First-principles data

We ran r2SCAN+rVV10 on CaPdF4 (space group I4/mcm) (remark: without LO-TO splitting) and found that its highest optical phonon frequency at Γ is 526 cm⁻¹.